Computed values

Pt (111) [Fm-3m]/Y5Si3 (0001) [P6_3/mcm] was studied in r²SCAN+rVV10, where its work of separation equals 4.70 J/m², its shortest distance across equals 2.20 Å and its contact potential equals 3.38 eV. Within r²SCAN+rVV10, Al (110) [Fm-3m]/RhTe (10-10) [P6_3/mmc] is found to have a work of separation of 1.67 J/m², a shortest distance across of 2.45 Å and a contact potential of -0.548 eV. Within r²SCAN+rVV10, ScTe (10-11) [P6_3/mmc]/WC (10-10) [P-6m2] is found to have a work of separation of 2.83 J/m², a shortest distance across of 2.14 Å and a contact potential of -1.83 eV. YVO4 (110) [I4_1/amd]/Cu2HgSiS4 (110) [Pmn2_1] was studied in r²SCAN+rVV10, where its work of separation equals 0.469 J/m², its shortest distance across equals 2.13 Å and its interface dipole equals 0.0141 eV. P42/nmc ZrO2(100) on P4/nmm SnO(001) was studied in r²SCAN+rVV10, where its work of separation equals 0.433 J/m², its shortest distance across equals 3.24 Å and its interface dipole equals 0.0669 eV. Within r²SCAN+rVV10, MoC (10-11) [P-6m2]/PtSi (101) [Pnma] is found to have a work of separation of 3.21 J/m², a shortest distance across of 1.94 Å and a contact potential of -1.11 eV. Within r²SCAN+rVV10, GaGeTe (0001) [R-3m]/CaMg2N2 (0001) [P-3m1] is found to have a work of separation of 0.351 J/m², a shortest distance across of 3.14 Å and an interface dipole of 0.622 eV. Sn (100) [I4_1/amd]/HfSe3 (101) [P2_1/m], lattice match 3 was studied in r²SCAN+rVV10 (remark: this method failed a lab check: work of separation), where its work of separation equals 0.570 J/m².